First-principles data

At the r²SCAN level, Bi2PdZr6 (P-62m) shows an intraband plasma energy at the r2SCAN level of 3.16 eV, an electrical resistivity of a square nanowire 8 nm wide at 300 K (r2SCAN) of 26.9 micro-ohm cm, a Ziman resistivity ρ_e-ph at T = 77 K (r²SCAN) of 9.22 micro-ohm cm, a phonon-limited (1/ρ)(dρ/dT) at T = 300 K from r2SCAN of 0.35 % per K, a Drude relaxation time at 300 K (r2SCAN) of 9.4 fs and a ρ_max/ρ_min over crystal directions of 6.54.
At the DD-r2SCANH with spin-orbit coupling level, Ca4N2IBr (R-3m) shows a calculated band gap of 3.9 eV.
At the Boltzmann equation in r2SCAN+rVV10 level, β-SrBr2 (Fm-3m) (temperature: 300) shows an average lattice thermal conductivity at 300 K (r2SCAN+rVV10) of 1.73 W/mK.
According to r2SCAN, for the best-conducting or the mean polarisation, Lu2B2N (R-3m) has a photon energy at which the interband ε_2 reaches 1 for the best-conducting or the mean polarization of 0.99 eV and an energy of the lowest-lying plasmon mode for the most conducting or the mean polarization of 1.04 eV.
According to r²SCAN, Sr2UN3Cl (P63/mmc) has an average volume per atom of 20 A^3/atom.
At the r²SCAN level, antifluorite magnesium stannide (Fm-3m) shows a calculated minimum vertical gap between the valence and conduction bands of 2.02 eV. Experiment gives it a smallest direct gap of 1.2 eV.
At the HSE06 level, thortveitite-type scandium pyrogermanate (C2/m) shows a calculated band gap of 6.4 eV.
At the Boltzmann equation in PET-MAD, on a structure that the potential relaxed and DFT didn't level, In2BaP2 (P63/mmc) (temperature: 300) shows an isotropic average of the lattice thermal conductivity κ_l at 300 K from MLP-based BTE calculations of 7.54 W/mK, a κ_L along the highest-κ_L direction (BTE, MLIP, 300 K) of 8.69 W/mK, a smallest principal value of the MLIP-based BTE lattice thermal conductivity tensor at 300 K of 5.24 W/mK, a κ_L anisotropy (max/min) at 300 K from the phonon BTE with an ML potential of 1.66, an isotopically pure mean κ_L at 300 K (MLIP, BTE) of 7.59 W/mK and an average fractional linewidth Γ/ω at T = 300 K from the phonon BTE with an ML potential of 1.1 %.